With r²SCAN with HSE06 band edges, we obtain for a Na vacancy in monoclinic Na$_{2}$BeB$_{2}$O$_{5}$ (space group C2/c) (remark: further charges may be stable) a (0/-) acceptor level above the valence band of 2.07 eV and a (0/-) acceptor level below the conduction band of 4.69 eV.
With r²SCAN+rVV10 with HSE06 band edges, we obtain for a Bi vacancy in monoclinic Bi$_{2}$Te$_{3}$ (space group C2/m) (site 4i at 0.02 0 0.29, in the growth that favours it most) a formation energy in the +1 charge state with the Fermi level at the valence band maximum of 0.20 eV, a formation energy in the 0 charge state with the Fermi level at the valence band maximum of 0.73 eV, a formation energy in the -1 charge state with the Fermi level at the valence band maximum of 0.99 eV, a formation energy in the -2 charge state with the Fermi level at the valence band maximum of 1.83 eV and a formation energy in the -3 charge state with the Fermi level at the valence band maximum of 1.87 eV.
With r²SCAN with HSE06 band edges, we obtain for antisite Sr on the Cu sublattice in trigonal SrCu$_{2}$GeS$_{4}$ (space group P3$_{2}$21) (in the growth that favours it most) (remark: further charges may be stable) a midgap formation energy of 2.19 eV.
Calculations on a randomly substituted solid solution of Ca$_{2}$Ga$_{0.714}$Al$_{1.286}$O$_{5}$ (space group Ima2) with r2SCAN meta-GGA yield an enthalpy of formation of -3.1 eV atom⁻¹.
With r2SCAN meta-GGA, we obtain for a neutral Os vacancy in hexagonal Th$_{7}$Os$_{3}$ (space group P6$_{3}$mc) (Os-rich) a defect formation enthalpy ΔH$_{f}$ of 1.9 eV.
With r2SCAN meta-GGA, we obtain for a (111) slab of cubic Y$_{3}$ScO$_{6}$ (space group Ia$\bar{3}$) (outermost layer 3 O, subsurface 3 O and 3 O) an E$_{surf}$ of 1.1 J m⁻².
Calculations on a neutral Hg vacancy in trigonal Hg$_{4}$CdTe$_{5}$ (space group P3m1) (site 1b at 1/3 2/3 0.7, Hg-rich) with r²SCAN+rVV10 yield a ΔE$_{f}$ without atomic relaxation of 1.93 eV.
Calculations on the (110) surface of C28H26Mn2N4O10 (space group P-1) (ending in H over MnCH) with r²SCAN+rVV10 yield a sphere-integrated magnetic moment of the topmost manganese atoms of 4.04 μ_B.
With r2SCAN meta-GGA, we obtain for a (110) slab of orthorhombic GeB$_{3}$ (space group Imma) (outermost layer B, subsurface 2 B, from the bulk band edges) a VBM depth below vacuum of 5.0 eV.
Calculations on a (011) slab of orthorhombic Y$_{5}$ScIn$_{6}$ (space group Immm) (outermost layer Y, subsurface In, Y and In) with r2SCAN meta-GGA yield a work function Φ of 3.0 eV.
With HSE06 hybrid DFT, we obtain for La at the Ba position in orthorhombic Ba$_{3}$Sr$_{4}$O$_{7}$ (space group Immm) (site 2a at 0 0 0) a (+/0) donor level above the valence band of 3.86 eV and a (+/0) donor level below the conduction band of 0.00 eV.
Calculations on Zr on In's site next to interstitial F in bixbyite In2O3 (space group Ia-3) with PBE0 yield a (+/0) donor level above the valence band of 1.08 eV.
Calculations on antisite Sn on the Zn sublattice in LiNbO3-type ZnSnO$_{3}$ with r²SCAN with HSE06 band edges (remark: further charges may be stable) yield a (2+/+) double donor level above the valence band of 3.09 eV, a (2+/+) double donor level below the conduction band of 0.05 eV, a (+/0) donor level above the valence band of 3.13 eV and a (+/0) donor level below the conduction band of 0.01 eV.
With r²SCAN+rVV10, we obtain for a (101) slab of tetragonal BiOS (space group I4/mmm) (outermost layer Bi, subsurface O) an average surface stress (f$_{xx}$ + f$_{yy}$)/2 (positive in tension) of 1.5 N/m.
Calculations on the (110) surface of MgGa2V3O8 (space group C2/m) (ending in Ga over 3 O, from the bulk band edges) with r2SCAN meta-GGA yield an E$_{vac}$ − E$_{CBM}$ of 4.2 eV.
With r2SCAN meta-GGA, we obtain for a (10$\bar{1}$1) slab of rhombohedral MgIr$_{3}$Si$_{7}$ (space group R$\bar{3}$c) (outermost layer half a plane of IrSi, subsurface Si, Si, IrSi and Mg) a work function Φ of 4.6 eV.